Calculated properties

| formula | symmetry | functional | result |
|---|---|---|---|
| KCaPSe4 | P21/m | r²SCAN+rVV10 shifted to the HSE06 gap | RI (long-wavelength limit) 2.25; high-frequency dielectric constant ε∞ 5.07; index of refraction n for 589 nm light 2.38; long-wavelength birefringence 0.088; birefringence Δn at 589 nm 0.119; direct absorption edge (α = 1 μm⁻¹) 2.92 eV |
| AuNp(PO4)2 | P-1 | r²SCAN shifted to the HSE06 gap | RI (long-wavelength limit) 2.03; high-frequency dielectric constant ε∞ 4.12; index of refraction n for 589 nm light 2.05; long-wavelength birefringence 0.334; birefringence Δn at 589 nm 0.652; direct absorption edge (α = 1 μm⁻¹) 1.41 eV |
| C12H8CdI2N4O | P21 | r²SCAN+rVV10 shifted to the HSE06 gap | RI (long-wavelength limit) 1.87; high-frequency dielectric constant ε∞ 3.48; index of refraction n for 589 nm light 1.95; long-wavelength birefringence 0.318; birefringence Δn at 589 nm 0.384; νd 12 |
| Pb4ZrTi3O12 (PZT 25/75) | I4mm | r²SCAN shifted to the HSE06 gap | RI (long-wavelength limit) 2.35; high-frequency dielectric constant ε∞ 5.54; index of refraction n for 589 nm light 2.44; long-wavelength birefringence 0.008; birefringence Δn at 589 nm 0.002; νd 22 |